Relaxed structures from a DFT study of Be on Al's site next to Si on Al's site in AlN (P63mc)

They can include metastable forms, forms that only their symmetry keeps from distorting, and reference structures, such as a clean host or a free molecule. Many lattices were held, and may come from another functional. Learned potentials proposed many of the starting structures, and made any amorphous part.

A supercell with the defect (34 Al, 1 Be, 36 N and 1 Si atoms, charge +1, net moment 1 μB), relaxed in r2SCAN:
72
Lattice="-7.7678 -2.6908 -4.9789 7.7678 2.6908 -4.9789 4.6607 -8.0725 4.9789" pbc="T T T"
N 1.529 -0.898 -8.051
N -1.65 -0.952 -8.042
Al -0.011 -1.811 -7.456
N -3.06 -1.768 -5.687
N -1.559 -4.492 -5.571
N 1.539 -4.468 -5.565
N 4.657 -4.486 -5.567
N -0.078 -1.756 -5.557
N 3.092 -1.783 -5.564
N 4.654 0.895 -5.579
Be -1.532 -0.885 -5.394
Al 1.545 -6.264 -4.98
Al 4.673 -6.276 -4.975
Al -3.09 -3.573 -4.999
Al -0.025 -3.559 -4.978
Al 3.102 -3.583 -4.982
Al 1.51 -0.894 -4.987
Al 4.65 -0.89 -4.995
Al 6.204 1.788 -5.005
N -4.659 -6.276 -3.078
N -1.542 -6.292 -3.08
N 1.558 -6.278 -3.081
N 4.651 -6.296 -3.075
N 7.77 -6.281 -3.103
N -3.113 -3.582 -3.101
N 0.002 -3.593 -3.076
N 3.118 -3.57 -3.078
N 6.205 -3.579 -3.077
N 1.558 -0.898 -3.083
N 7.762 -0.898 -3.081
N 4.661 -0.789 -3.053
N -1.55 -0.894 -2.851
Al -3.103 -7.171 -2.49
Al 0.015 -7.163 -2.48
Al 3.092 -7.174 -2.476
Al 6.211 -7.176 -2.488
Al -4.671 -4.487 -2.493
Al -1.555 -4.487 -2.494
Al 1.562 -4.483 -2.489
Al 4.657 -4.491 -2.484
Al 7.769 -4.482 -2.493
Al -3.152 -1.818 -2.488
Al 0.045 -1.823 -2.48
Al 3.099 -1.785 -2.481
Al 6.226 -1.792 -2.48
Al 9.32 -1.787 -2.488
Si 4.662 0.897 -2.48
N -1.535 -9.865 -0.59
N 3.105 -7.263 -0.576
N 0 -7.173 -0.592
N 6.223 -7.171 -0.585
N -1.568 -4.482 -0.586
N 1.56 -4.5 -0.589
N 4.653 -4.507 -0.587
N 7.768 -4.492 -0.586
N 10.877 -4.483 -0.575
N 0.002 -1.797 -0.573
N 3.114 -1.783 -0.59
Al 0.026 -8.96 -0.022
Al -1.558 -6.28 -0.002
Al 1.573 -6.31 0
Al 4.646 -6.314 -0.005
Al 7.772 -6.281 -0.013
Al 0.003 -3.605 0
Al 3.11 -3.591 -0.001
Al 6.206 -3.599 -0.004
Al 1.56 -0.893 0.008
N 1.557 -6.272 1.903
N 4.686 -6.277 1.9
N 7.862 -6.331 1.929
Al 6.217 -7.192 2.5
Al 3.116 -7.119 2.498

A supercell with the defect (34 Al, 1 Be, 36 N and 1 Si atoms, charge +1, net moment 1 μB), relaxed in HSE06:
72
Lattice="-7.7678 -2.6908 -4.9789 7.7678 2.6908 -4.9789 4.6607 -8.0725 4.9789" pbc="T T T"
N -1.651 -0.953 -8.04
N 1.529 -0.898 -8.05
Al -0.01 -1.812 -7.456
N -3.057 -1.766 -5.691
N -1.559 -4.492 -5.571
N 1.539 -4.467 -5.565
N 4.657 -4.486 -5.567
N -0.081 -1.755 -5.558
N 3.092 -1.783 -5.563
N 4.654 0.895 -5.577
Be -1.535 -0.886 -5.415
Al 1.546 -6.264 -4.98
Al 4.673 -6.275 -4.975
Al -3.09 -3.573 -5.001
Al -0.025 -3.558 -4.98
Al 3.102 -3.583 -4.982
Al 1.508 -0.894 -4.989
Al 4.649 -0.89 -4.994
Al 6.203 1.788 -5.002
N -4.659 -6.276 -3.078
N -1.541 -6.292 -3.08
N 1.558 -6.277 -3.08
N 4.651 -6.296 -3.075
N 7.77 -6.281 -3.104
N -3.113 -3.582 -3.102
N 0.002 -3.593 -3.076
N 3.118 -3.569 -3.078
N 6.205 -3.579 -3.077
N 1.558 -0.898 -3.084
N 7.763 -0.898 -3.08
N 4.661 -0.787 -3.051
N -1.551 -0.895 -2.842
Al -3.102 -7.171 -2.49
Al 0.016 -7.163 -2.48
Al 3.092 -7.173 -2.477
Al 6.21 -7.175 -2.489
Al -4.671 -4.487 -2.493
Al -1.555 -4.488 -2.494
Al 1.562 -4.483 -2.489
Al 4.657 -4.491 -2.484
Al 7.769 -4.482 -2.493
Al -3.157 -1.821 -2.484
Al 0.049 -1.825 -2.476
Al 3.1 -1.784 -2.482
Al 6.226 -1.791 -2.479
Al 9.32 -1.787 -2.488
Si 4.662 0.897 -2.482
N -1.535 -9.865 -0.589
N 3.105 -7.266 -0.578
N 0 -7.173 -0.592
N 6.224 -7.171 -0.584
N -1.568 -4.481 -0.585
N 1.561 -4.5 -0.589
N 4.653 -4.507 -0.587
N 7.769 -4.493 -0.585
N 10.877 -4.483 -0.573
N 0.002 -1.796 -0.571
N 3.114 -1.782 -0.59
Al 0.027 -8.959 -0.024
Al -1.558 -6.28 -0.002
Al 1.574 -6.311 -0.001
Al 4.645 -6.316 -0.006
Al 7.772 -6.282 -0.012
Al 0.004 -3.605 0
Al 3.11 -3.591 -0.001
Al 6.207 -3.6 -0.004
Al 1.559 -0.893 0.009
N 1.557 -6.273 1.903
N 4.686 -6.277 1.9
N 7.863 -6.332 1.931
Al 6.218 -7.193 2.5
Al 3.116 -7.115 2.502

A supercell with the defect (34 Al, 1 Be, 36 N and 1 Si atoms, charge +1, net moment 1 μB), relaxed in PBEsol:
72
Lattice="-7.7678 -2.6908 -4.9789 7.7678 2.6908 -4.9789 4.6607 -8.0725 4.9789" pbc="T T T"
N -1.648 -0.951 -8.048
N 1.525 -0.899 -8.049
Al -0.02 -1.807 -7.447
N -3.053 -1.764 -5.677
N -1.559 -4.493 -5.571
N 1.539 -4.468 -5.565
N 4.656 -4.487 -5.566
N 3.092 -1.783 -5.563
N 4.656 0.896 -5.586
N -0.082 -1.756 -5.54
Be -1.541 -0.89 -5.306
Al 1.547 -6.266 -4.983
Al 4.673 -6.278 -4.978
Al -3.09 -3.571 -4.998
Al -0.024 -3.564 -4.977
Al 3.102 -3.583 -4.982
Al 1.513 -0.893 -4.985
Al 4.65 -0.889 -4.997
Al 6.205 1.788 -5.011
N -4.659 -6.275 -3.077
N -1.542 -6.292 -3.079
N 1.562 -6.28 -3.08
N 4.648 -6.3 -3.074
N 7.768 -6.28 -3.103
N -3.114 -3.583 -3.101
N 0.002 -3.597 -3.076
N 3.119 -3.569 -3.078
N 6.204 -3.58 -3.077
N 1.561 -0.896 -3.083
N 7.761 -0.894 -3.08
N 4.662 -0.788 -3.051
N -1.548 -0.893 -2.918
Al -3.104 -7.172 -2.489
Al 0.016 -7.165 -2.482
Al 3.092 -7.185 -2.468
Al 6.212 -7.175 -2.488
Al -4.671 -4.485 -2.493
Al -1.556 -4.488 -2.494
Al 1.562 -4.483 -2.49
Al 4.655 -4.494 -2.486
Al 7.768 -4.482 -2.493
Al -3.139 -1.81 -2.503
Al 0.033 -1.815 -2.5
Al 3.1 -1.784 -2.481
Al 6.224 -1.792 -2.482
Al 9.32 -1.786 -2.489
Si 4.667 0.9 -2.474
N -1.533 -9.864 -0.589
N 3.104 -7.267 -0.559
N 0 -7.173 -0.592
N 6.225 -7.171 -0.584
N -1.568 -4.482 -0.584
N 1.561 -4.499 -0.588
N 4.652 -4.508 -0.587
N 7.768 -4.492 -0.585
N 10.878 -4.485 -0.584
N 0.001 -1.796 -0.582
N 3.115 -1.782 -0.588
Al 0.028 -8.96 -0.022
Al -1.558 -6.281 -0.002
Al 1.57 -6.306 0.002
Al 4.648 -6.313 -0.003
Al 7.774 -6.281 -0.014
Al 0.002 -3.602 -0.004
Al 3.11 -3.59 -0.001
Al 6.206 -3.6 -0.005
Al 1.558 -0.893 0.006
N 1.554 -6.27 1.904
N 4.689 -6.275 1.9
N 7.864 -6.331 1.93
Al 6.221 -7.191 2.498
Al 3.117 -7.133 2.478

A supercell with the defect (34 Al, 1 Be, 36 N and 1 Si atoms, charge +1, net moment 1 μB), relaxed in RPBE:
72
Lattice="-7.7678 -2.6908 -4.9789 7.7678 2.6908 -4.9789 4.6607 -8.0725 4.9789" pbc="T T T"
N -1.647 -0.951 -8.047
N 1.525 -0.899 -8.048
Al -0.019 -1.807 -7.446
N -3.05 -1.763 -5.674
N -1.559 -4.493 -5.571
N 1.539 -4.467 -5.565
N 4.656 -4.487 -5.566
N 3.091 -1.783 -5.563
N 4.657 0.896 -5.586
N -0.085 -1.754 -5.539
Be -1.54 -0.89 -5.324
Al 1.548 -6.265 -4.983
Al 4.673 -6.278 -4.978
Al -3.09 -3.572 -4.999
Al -0.025 -3.563 -4.977
Al 3.102 -3.582 -4.982
Al 1.512 -0.893 -4.986
Al 4.65 -0.889 -4.997
Al 6.205 1.788 -5.01
N -4.659 -6.275 -3.077
N -1.542 -6.292 -3.079
N 1.562 -6.279 -3.08
N 4.648 -6.3 -3.073
N 7.768 -6.28 -3.103
N -3.113 -3.584 -3.101
N 0.002 -3.597 -3.076
N 3.119 -3.569 -3.078
N 6.204 -3.58 -3.077
N 1.561 -0.896 -3.084
N 7.761 -0.894 -3.08
N 4.662 -0.788 -3.051
N -1.549 -0.893 -2.915
Al -3.104 -7.172 -2.489
Al 0.016 -7.164 -2.482
Al 3.092 -7.183 -2.467
Al 6.212 -7.175 -2.488
Al -4.672 -4.485 -2.493
Al -1.556 -4.489 -2.494
Al 1.563 -4.483 -2.49
Al 4.655 -4.494 -2.486
Al 7.768 -4.482 -2.493
Al -3.142 -1.812 -2.503
Al 0.035 -1.817 -2.498
Al 3.1 -1.784 -2.482
Al 6.224 -1.792 -2.482
Al 9.32 -1.786 -2.488
Si 4.667 0.9 -2.473
N -1.533 -9.864 -0.589
N 3.104 -7.27 -0.558
N 0 -7.172 -0.592
N 6.225 -7.171 -0.584
N -1.569 -4.482 -0.584
N 1.561 -4.5 -0.588
N 4.652 -4.508 -0.587
N 7.769 -4.492 -0.584
N 10.878 -4.485 -0.583
N 0.001 -1.795 -0.582
N 3.115 -1.782 -0.588
Al 0.028 -8.96 -0.022
Al -1.558 -6.281 -0.002
Al 1.57 -6.307 0.001
Al 4.647 -6.314 -0.003
Al 7.774 -6.281 -0.014
Al 0.002 -3.602 -0.003
Al 3.11 -3.59 -0.001
Al 6.206 -3.6 -0.005
Al 1.558 -0.893 0.006
N 1.554 -6.27 1.904
N 4.689 -6.275 1.9
N 7.864 -6.33 1.93
Al 6.22 -7.191 2.499
Al 3.117 -7.13 2.48
